crystal  space group  system  theory  theoretical minimum direct band gap [eV]
Hf4SnGeSi2O16  P-4m2  +0.75% biaxial strain in the (001) plane  PBE  3.501